Calculated properties

crystal	symmetry	system	theory	remark	result
Zr3Sn	Pm-3m	-	r²SCAN	-	lattice parameter a 4.468 angstrom; calculated density 7.303 g/cm^3; average nearest-neighbor distance 3.160 angstrom; average distance d_avg from Zr to the 12 nearest atoms 3.160 angstrom
CuZnAs	F-43m	(110) surface, 10.1 Å film	r²SCAN+rVV10	-	DOS within ~0.2 eV of E_F 0.195 states/eV per atom
Pb4STe2Se	C2/m	-	r²SCAN	-	volume 31.3 Å³/atom
Cd2AlIn3O8	R-3m	-	TPSS	doubtful: it includes the strain energy of another functional's geometry	formation energy per atom -1.72 eV/atom